First-principles data

r²SCAN gives VNi5Rh2 [Pbam] a magnetic moment of 0.4 μB/atom.

r2SCAN+U gives K2NaNpBr6 [P21/c] a magnetic moment of 0.4 μB/atom.

r²SCAN predicts that Sc5Mg6Zr [Cmmm] has a magnetic moment of 0.0 μB/atom.

r2SCAN+U+rVV10 gives triclinic CsLiFe₂Cl₆ [#1] a magnetic moment of 0.0 μB/atom.

r2SCAN+rVV10 gives orthorhombic Ba₂MnSbSe₅ [#36] a magnetic moment of 0.4 μB/atom.

r²SCAN gives tetragonal MoFeIr₂ [#139] a magnetic moment of 0.7 μB/atom.

r2SCAN+U gives Cs2Mg3NpF12 [R-3m] a magnetic moment of 0.2 μB/atom.

r2SCAN+U predicts that monoclinic Ca₃Mn₂WO₉ [#14] has a magnetic moment of 0.5 μB/atom.

r²SCAN gives monoclinic Y₂Co₂Si [#15] a magnetic moment of 0.0 μB/atom.

r²SCAN predicts that rhombohedral SrCoSi₂ [#166] has a magnetic moment of 0.2 μB/atom.

r2SCAN+U gives monoclinic NaCu₃F₇ [#15] a magnetic moment of 0.0 μB/atom.

r2SCAN+rVV10 predicts that NaCrPo2 [P-3m1] has a magnetic moment of 0.8 μB/atom.

r2SCAN+U gives orthorhombic K₂NpF₆ [#71] a magnetic moment of 0.3 μB/atom.

r²SCAN predicts that tetragonal CaCo₉Si₄ [#140] has a magnetic moment of 0.7 μB/atom.

r²SCAN gives tetragonal FePtAu₂ [#99] a magnetic moment of 0.9 μB/atom.

r2SCAN+U+rVV10 predicts that cubic Cs₂TlCrCl₆ [#225] has a magnetic moment of 0.0 μB/atom.

r²SCAN gives orthorhombic La₂PtAl [#38] a magnetic moment of 0.1 μB/atom.

r²SCAN gives orthorhombic Ba₄Al₃Sn [#25] a magnetic moment of 0.2 μB/atom.

r2SCAN+rVV10 gives triclinic Na₃PaHf₂Te₆ [#2] a magnetic moment of 0.0 μB/atom.

r²SCAN gives triclinic Rb₂CuCr₄O₁₄·2H₂O [#2] a magnetic moment of 0.0 μB/atom.

r²SCAN predicts that hexagonal Zr₆RuIn₂ [#189] has a magnetic moment of 0.1 μB/atom.

r²SCAN gives BaNiIrAs2 [I-4m2] a magnetic moment of 0.0 μB/atom.

r²SCAN predicts that rhombohedral Y₂CoOs₃ [#166] has a magnetic moment of 0.2 μB/atom.

r²SCAN gives Fr2HgF5 [P4/mmm] a magnetic moment of 0.0 μB/atom.

r2SCAN+U predicts that hexagonal Ba₃Mn₂TiO₉ [#194] has a magnetic moment of 0.0 μB/atom.

r2SCAN+U gives monoclinic LaVF₅ [#15] a magnetic moment of 0.4 μB/atom.

r²SCAN predicts that monoclinic Cs₂Nb₃F₉ [#12] has a magnetic moment of 0.0 μB/atom.

r²SCAN predicts that monoclinic Gd₂TiO₅ [#14] has a magnetic moment of 0.0 μB/atom.

r²SCAN predicts that monoclinic LiPu₂F₈ [#12] has a magnetic moment of 0.0 μB/atom.

r2SCAN+U gives monoclinic Co₃OF₅ [#4] a magnetic moment of 0.0 μB/atom.

r²SCAN predicts that tetragonal Ca₄CuZn [#123] has a magnetic moment of 0.0 μB/atom.

r²SCAN predicts that tetragonal Ti₃Co₂Cu [#123] has a magnetic moment of 0.2 μB/atom.